According to r2SCAN on r2SCAN+rVV10 geometries, a surface Si atom (bonded to Si and 4 Ti, and to Ti of the adsorbate; level with the adsorbate-free surface's top heavy atom; one of 2 alike) beside intact adsorbed Ti(NMe2)4 on clean C54 TiSi$_{2}$(001) surface (at a coverage of 0.64/nm²) (remark: the thin slab distorts; the surface is metastable, as it has a lower form; partly dissociated, with a bond stretched by over 18%) has a Q$_{Bader}$ of Si (ground state) of -0.71 e and a q$_{Bader}$(Si) with the core hole (hole charge included) of -1.15 e.
At the r2SCAN on r2SCAN+rVV10 geometries level, a surface Si atom (bonded to 3 N, and to C of the adsorbate; 0.2 Å below the adsorbate-free surface's top heavy atom) beside reacted SiH(NMe2)3 (split into C6H18N3Si (on N and Si) and H (on N)) on bare β-Si$_{3}$N$_{4}$ (0001) surface (at a coverage of 0.67/nm²) (remark: the surface is metastable, as it has a lower form; other products may be lower) shows a Q$_{Bader}$ of Si (ground state) of 2.98 e and a q$_{Bader}$(Si) with the core hole (hole charge included) of 2.65 e.